Simulation summary

According to DFT-PBEsol, C diffusion along the coincidence interface of Rh(111) with β-Si3N4(0001) (25:3 surface unit cells, twist angle 30°, in-plane strain in Si3N4 of 2% and 2%) (remark: the same calculation in r2SCAN missed its lab check; an idealized interface) has an energy of the substitutional C above the most stable state of C there of 0.47 eV and an energy of the interstitial C above the most stable state of C there of 0.00 eV.